Calculated properties

formula & space group & case & method & remark & result & experiment \\
\hline
Sc₃Co₂PdAg₃Zn₃ & Imm2 & - & DFT (PBEsol) & - & volume 15.3 Å^3/atom & - \\
lanthanum copper iridium phosphide LaCuIrP₂ & I4̄m2 & - & HSE06 hybrid DFT & - & calculated band gap 0.00 eV & - \\
lanthanum yttrium oxide LaYO₃ & P2₁/m & - & r2SCAN meta-GGA & - & static dielectric constant 12.4 & LaYO3 (Pnma): static permittivity = 29 (film, La2O3 and Y2O3 combined 1:1) \\
Cs₃La₃Te₅S & Cm & - & r2SCAN meta-GGA & - & formation energy from the elements -1.82 eV/atom & - \\
VRh intermetallic & Cmmm & (100) biaxial strain, ε∥ = +4.5%, ε⊥ = 0 & HISS & - & electronic density of states near the Fermi level (within about 0.2 eV) 0.295 states/eV per atom; average vF 2.454 10⁵ m/s; energy relative to the unstrained structure 94.59 meV atom⁻¹; direction-averaged in-plane stress σip (positive for tension) 22.82 GPa & - \\
Lu6CoO12 & R-3 & - & r2SCAN meta-GGA & - & electronic density of states near the Fermi level (within about 0.4 eV) 0.420 states/eV per atom; spin polarisation of the electronic states near the Fermi level -46.60 %; highest spin moment of any atom 1.642 Bohr magnetons & - \\
calcium beryllium nitride Ca₂BeN₂ & I4/mmm & - & DFT (PBEsol) & without LO-TO splitting & top zone-centre optical mode 1208 1/cm & - \\
Al2TaC3 & P-3m1 & - & r2SCAN meta-GGA & - & lowest zone-center optical phonon frequency (negative if imaginary) 35.53 1/cm & - \\
scandium zinc oxide Sc₃ZnO & P6₃/m & - & HSE06 hybrid DFT & doubtful: it includes the strain energy of another functional's geometry & formation energy from the elements -1.36 eV/atom & - \\
Ti₂Ni₃ intermetallic & C2/m & - & DFT (PBEsol) & - & volume 12.3 Å^3/atom & - \\
Sn₅MgS₄Te₂ & P3m1 & - & DFT (PBEsol) & doubtful & unit-cell edge length c 20.54 Å & - \\
ordered Cs₀.₅Rb₂.₅Au₂I & C2 & - & MACE-MPA-0 (machine-learned potential) & - & volume 46.8 Å^3/atom & - \\
RbLiCd3O4 & Cm & - & DFT-LDA & - & mh* (harmonic average over directions) 0.685 m0 & - \\
TiMo2Al2 & P4/mbm & - & AM05 & - & calculated band gap 0.00 eV & - \\
MgIr₂Ga intermetallic & P4/mmm & biaxially strained by -0.75% in the (100) plane & DFT (PBEsol) & - & electronic density of states near the Fermi level (within about 0.2 eV) 0.292 states/eV per atom; average vF 8.328 10⁵ m/s; energy relative to the unstrained structure 1.981 meV atom⁻¹; direction-averaged in-plane stress σip (positive for tension) -3.038 GPa & - \\
ordered Ga₀.₅Al₀.₅Se & Pnma & - & PET-OMat-S (machine-learned potential) & - & polycrystalline shear modulus in the Voigt-Reuss-Hill approximation 15.29 GPa; isotropic Young's modulus in the Voigt–Reuss–Hill (VRH) scheme 36.77 GPa; Poisson's ratio νH in the Hill approximation 0.202; polycrystalline longitudinal elastic wave velocity vl 3.145 km/s; polycrystalline shear wave velocity 1.921 km/s; Debye temperature (elastic) 214.5 K & - \\